Calculated properties

tetragonal ScTiZn$_{2}$ in P4/mmm by r2SCAN meta-GGA -> bare Drude plasma energy 3.36 eV, lowest unscreened intraband plasma energy over electric-field directions 2.86 eV, lowest bulk plasmon energy 14.23 eV, percentage of solar radiation absorbed by an opaque slab 48 %, daylight transmittance of a 10 nm film 22 %, spectral width of the indefinite-permittivity range 0.00 eV